First-principles data

## B in place of Si at the interface of ScSi(010) on Si(001), 1.69×10¹⁴ per cm²
r2SCAN results
remark: another sort of site lies lower; a nearly equal site gives another shift; a lone dopant may differ; an idealized interface; this method failed its lab check
relative energy when substituting for Si in the bulk-like region of Si (main interface site = 0): 1.01 eV
substitutional impurity energy in the seventh atomic plane of silicon, referenced to the principal interface site: 0.66 eV
solute energy relative to the main interface site (Si site, third atomic layer on the Si side): 0.10 eV
dopant energy on the Si lattice site in the second Si atomic layer from the interface, relative to the primary interface site: 0.00 eV
energy difference ΔE for Si-site substitution in the first Si atomic layer, measured from the main interface site: 0.84 eV
energy of an interstitial in bulk ScSi relative to the main interface site: 1.22 eV